Computed values

At the LAK on r2SCAN geometries level, an O atom (bonded to 1 In, 1 Ga and 1 Zn at 1.82 to 2.10 Å) in amorphous oxide with a metal composition of In:Ga:Zn = 1:1:4 (defect-free, quenched sample 6) (remark: such values missed their lab check; a learned potential made the glass) shows a ¹⁷O quadrupole coupling constant (C_Q) of 5.25 MHz.
At the r2SCAN on HSE06 geometries level, the Zn-Mn pair (Zn_{Ga}–Mn_{Ga}) in wurtzite GaN (P6₃mc, No. 186) (charge -1, spin 2, about Cs symmetry, nucleus: Ga with 4 N at 1.92 to 1.96 Å, 3.16 Å from the atom with the most spin, mean of 2 alike) shows a ⁶⁹Ga quadrupolar coupling constant CQ of -10.4 MHz and a Voronoi atomic spin population ρ of 0.008 electrons.